Computed values

With DFT (r2SCAN), we obtain for LiBe$_{2}$BO$_{4}$ (Pc) a volume per atom of 7.0 Å³ per atom.

Calculations on Sc$_{2}$NbC$_{3}$ (Immm) (spin-orbit: if heavy) with anisotropic Eliashberg theory in r²SCAN yield a superconducting transition temperature from anisotropic Eliashberg theory in r2SCAN, including any correction for spin-orbit coupling of 1.5 K.